Computed values

r2SCAN meta-GGA run on bixbyite In2O3 (space group Ia-3), interstitial Al finished: distance between Al and its nearest neighbor O in the +3 charge state = 1.74 Å